DFT-HSE06 gives Y2NBi in P4/nmm, #129 (+2% biaxial strain in the (110) plane) (remark: without LO-TO splitting) an ω_max(Γ) of 496 cm-1.

DFT-PBEsol gives GaAl3BAs5 in R3m, #160 (+1.5% biaxial strain in the (0001) plane) (remark: without LO-TO splitting) an ω_max(Γ) of 619 cm-1.

PET-OMat-S+D3(BJ) (machine-learned potential) predicts that CdHg2Zn3S6 in Pmm2 (remark: without LO-TO splitting) has an ω_max(Γ) of 307 cm-1.

DFT-HSE06 predicts that La2CoRh2Ni in C2/m, #12 (remark: without LO-TO splitting) has an ω_max(Γ) of 248 cm-1.

PET-OMAD-S (machine-learned potential) predicts that TaNbCu3Ru3 in P4mm (on the lattice of TaNbCu3Al3) (remark: without LO-TO splitting) has an ω_max(Γ) of 210 cm-1.

DFT-r2SCAN predicts that Cs2KMoF6 in Fm-3m, #225 (remark: without LO-TO splitting) has an ω_max(Γ) of 528 cm-1.

DFT-PBEsol gives RuRhZnSn in F-43m, #216 (remark: doubtful: differences from other cells or methods may come from unequal k-meshes, smearings or other settings; without LO-TO splitting) an ω_max(Γ) of 211 cm-1.

DFT-r2SCAN predicts that CsTlCu2Br3Cl in P1, #1 (remark: without LO-TO splitting) has an ω_max(Γ) of 354 cm-1.

DFT-r2SCAN gives Pd2PtAg in P4/mmm, #123 (remark: without LO-TO splitting) an ω_max(Γ) of 194 cm-1.

DFT-r2SCAN predicts that Y2Si2S7 in C2/m, #12 (remark: without LO-TO splitting) has an ω_max(Γ) of 534 cm-1.

DFT (LDA) gives chalcopyrite-type zinc tin diphosphide (-0.8% uniaxial strain along [001]) (remark: without LO-TO splitting) an ω_max(Γ) of 362 cm-1.

DFT-r2SCAN predicts that Al8P7As in F-43m (remark: without LO-TO splitting) has an ω_max(Γ) of 434 cm-1.

PET-OMat-S (machine-learned potential) predicts that Ag2ScSn in P4/mmm, #123 (remark: without LO-TO splitting) has an ω_max(Γ) of 210 cm-1.

DFT-HSE06 predicts that LiVCoAl in F-43m, #216 (-2.4% biaxial strain in the (001) plane) (remark: without LO-TO splitting) has an ω_max(Γ) of 564 cm-1.

PET-OMat-S (machine-learned potential) predicts that ScNbCo4 in F-43m, #216 (remark: without LO-TO splitting) has an ω_max(Γ) of 333 cm-1.

PET-OMat-S (machine-learned potential) gives TaPt3Zn2 in P4/mmm, #123 (remark: without LO-TO splitting) an ω_max(Γ) of 196 cm-1.